Simulation summary

Task: estimate the GGA-PBEsol result for Co6NiPt (P4/mmm) (1 + 1 superlattice).
Answer: stiffness matrix element C13 192.8 GPa, stiffness matrix element C33 313.2 GPa, stiffness matrix element C44 161.9 GPa, largest atomic spin magnetic moment 1.714 μB, VRH Poisson's ratio 0.290 and longitudinal sound velocity vl (polycrystalline) 5.917 km/s

Task: estimate the GGA-PBEsol result for tetragonal GdYIn2Al4 (P4/mmm) (1/1 SL).
Answer: stiffness matrix element C13 34.50 GPa, stiffness matrix element C33 142.8 GPa, stiffness matrix element C44 57.46 GPa, largest atomic spin magnetic moment 7.015 μB, VRH Poisson's ratio 0.193 and longitudinal sound velocity vl (polycrystalline) 4.989 km/s

Task: estimate the GGA-PBEsol result for hexagonal NpAlGa (P6/mmm) (1/1 SL).
Answer: stiffness matrix element C13 54.70 GPa, stiffness matrix element C33 127.9 GPa, stiffness matrix element C44 94.90 GPa, largest atomic spin magnetic moment 3.097 μB, VRH Poisson's ratio 0.285 and longitudinal sound velocity vl (polycrystalline) 3.760 km/s